Computed values

In the lab, LaMg (Pm-3m) shows a = 3.963 Å (CsCl type). When B2 LaMg (space group Pm$\bar{3}$m) is calculated with HSE06, the unit-cell edge length a is 3.981 Å.
When defect chalcopyrite cadmium indium telluride is calculated with revPBE, the ΔE$_{f}$ is -0.42 eV per atom.